Calculated properties

1. Al$_3$AgO$_5$ (P-3m1, #164): DFT (r2SCAN) magnetization M 0.00 μB/atom
2. WOs$_4$Mn$_3$Ba$_8$O$_{24}$ (R-3m, #166): r2SCAN+U E$_{form}$ -2.43 eV atom⁻¹